{"compound": "Ti(cyclo[CCHCHCHCH])Cl3 adsorbed on Si-terminated TiSi(210) (axes b < c < a)", "method": "rev-vdW-DF2", "remark": "a bond is so stretched that an adsorbate may be little more than its pieces", "longest Ti-Cl bond length in the adsorbate [angstrom]": 2.38}